With PET-MAD-S 1.6 (machine-learned potential), we obtain for the (100) surface of La3RhAu [Cmcm] (8.2 Å film) a γ_surf of 0.96 J/m2.
Calculations on the (001) surface plane of Ca₃InN₃ [Cmcm] (7.5 Å film) with r2SCAN+rVV10 (remark: doubtful: it includes the strain energy of another functional's geometry) yield a γ_surf of 0.83 J/m2.